| Formula | Symmetry | Method | Result |
|---|---|---|---|
| In3GaBi | P2_1/m, no. 11 | r2SCAN+rVV10 | single-crystal elastic constant C46 -8.7 GPa |
| LaFe2SnO6 | P1, no. 1 | r2SCAN+U | effective mass of electrons 1.40 m_e |
| FeIr4Zn2Sn | P4/mmm | HSE | theoretical band gap E_g 0.00 eV |
| YScGaGe | Amm2 | r²SCAN | ΔH_f -0.84 eV per atom |
| Sr2Ru2GeSi | P4mm | r²SCAN | average atomic basin volume of strontium from Bader analysis 22.9 Å3; average atomic basin volume of ruthenium from Bader analysis 20.3 Å3; average atomic basin volume of germanium from Bader analysis 28.2 Å3; average atomic basin volume of silicon from Bader analysis 25.7 Å3 |
| Zr4InSi | P4/mcc | r²SCAN | imaginary part of the dielectric constant due to interband transitions at 0.5 eV 64; imaginary part of the dielectric constant due to interband transitions at 0.75 eV 37; imaginary part of the dielectric constant due to interband transitions at 1 eV 35; imaginary part of the dielectric constant due to interband transitions at 1.25 eV 28; imaginary part of the dielectric constant due to interband transitions at 1.5 eV 20; imaginary part of the dielectric constant due to interband transitions at 2 eV 18 |
| Y2Pt2Si | C2/c, no. 15 | r²SCAN | average atomic basin volume of yttrium from Bader analysis 15.2 Å3; average atomic basin volume of platinum from Bader analysis 25.2 Å3; average atomic basin volume of silicon from Bader analysis 19.1 Å3 |
| Ca2Ag2Sn | P4/mbm, no. 127 | r²SCAN | unscreened free-carrier plasma energy ħω_p 4.36 eV; minimum unscreened plasma energy over polarizations 3.16 eV; lowest plasmon energy 11.11 eV; LSPR quality factor −ε′/ε″ (λ = 633 nm) 0.43; solar-weighted absorptance of an optically thick sample 34 %; fraction of daylight transmitted by a 10-nm-thick film 31 % |
| Mn2FeGaO6 | P1, no. 1 | r2SCAN+U | mean Bader charge on manganese atoms 1.84 e; mean Bader charge on iron atoms 1.90 e; mean Bader charge on gallium atoms 1.99 e; mean Bader charge on oxygen atoms -1.26 e |
| ZnGaAl4 | Cmcm, no. 63 | r²SCAN | Ga–Al nearest-neighbor distance 2.66 Å; nearest-neighbour spacing d(Al–Al) 2.73 Å; Zn–Al nearest-neighbor distance 2.77 Å |
| FrLiLa2O4 | Cmcm, no. 63 | r²SCAN | mean Bader charge on francium atoms 0.79 e; mean Bader charge on lithium atoms 0.88 e; mean Bader charge on lanthanum atoms 2.05 e; mean Bader charge on oxygen atoms -1.44 e |
| AgBi3O6 | P2/m, no. 10 | r²SCAN | principal EFG component V_zz at the Ag site 3.94 ×10²¹ V/m²; Ag quadrupolar asymmetry parameter η_Q 0.69 |
| RbK5Br6 | C2/m, no. 12 | r2SCAN+rVV10 shifted to the HSE06 gap | long-wavelength refractive index 1.61; high-frequency dielectric constant 2.59; optical constant n at 589 nm 1.63; long-wavelength Δn 0.000; birefringence value (Δn) at λ = 589 nm 0.000; Abbe no. 39 |
| C4HCl2NO2 | P2_1/c, no. 14 | r2SCAN+rVV10 | principal EFG component V_zz at the H site 2.89 ×10²¹ V/m²; H quadrupolar asymmetry parameter η_Q 0.16; unsigned quadrupole coupling constant (QCC) of H 0.200 MHz; frequency of the uppermost H NQR line 0.158 MHz; principal EFG component V_zz at the N site -6.61 ×10²¹ V/m²; N quadrupolar asymmetry parameter η_Q 0.26 |
| Pd2PtZn | P4/mmm, no. 123 | r²SCAN | nearest-neighbour spacing d(Pd–Pd) 2.74 Å; Pt–Zn nearest-neighbor distance 2.74 Å |
| Au3Zn2 | Fdd2, no. 43 | r²SCAN | average atomic basin volume of gold from Bader analysis 19.1 Å3; average atomic basin volume of zinc from Bader analysis 11.7 Å3 |